Calculated properties

With r2SCAN+rVV10, we obtain for a free-standing (011) film of 8 cation layers cut from polar orthorhombic (Pca21) ZrO2 (polar axis c, at -3% biaxial strain, bare) (remark: not checked against measurements; it may have no barrier to the lower form; only metastable) an average cation Bader charge in cation layer 7 (counted from the positive polar surface) of 2.66 e and an average cation Bader charge in cation layer 8 (counted from the positive polar surface) of 2.62 e.